Simulation summary

cubic Ba2HoRuO6 in Fm-3m
functional: r2SCAN meta-GGA
dNN(Ru–O): 1.96 angstrom
dNN(Ho–O): 2.21 angstrom
dNN(Ba–O): 2.95 angstrom

La2RhSn4 in Amm2
functional: r2SCAN meta-GGA
dNN(Rh–Sn): 2.58 angstrom
minimum Sn–Sn interatomic distance: 2.95 angstrom
dNN(La–Sn): 3.32 angstrom

Cs2CdCl2F2 in I4/mmm
functional: r2SCAN+rVV10
dNN(Cd–F): 2.36 angstrom
dNN(Cd–Cl): 2.53 angstrom
dNN(Cs–F): 3.11 angstrom

triclinic C10H18CuN4O14P4 in P-1
functional: r2SCAN+rVV10
dNN(Cu–O): 1.92 angstrom

monoclinic Ce2AuS4 in C2/m
functional: r2SCAN+rVV10
dNN(Au–S): 2.29 angstrom
dNN(Ce–S): 2.74 angstrom

rhombohedral NaMg(CO3)2 in R-3
functional: r2SCAN meta-GGA
dNN(C–O): 1.28 angstrom
dNN(Mg–O): 2.08 angstrom
dNN(Na–O): 2.40 angstrom

Rb2TcH9 in P-62m
functional: r2SCAN meta-GGA
dNN(Tc–H): 1.65 angstrom
dNN(Rb–H): 2.81 angstrom

Zr2Ir2Zn in Immm
functional: r2SCAN meta-GGA
dNN(Ir–Zn): 2.56 angstrom
dNN(Zr–Ir): 2.73 angstrom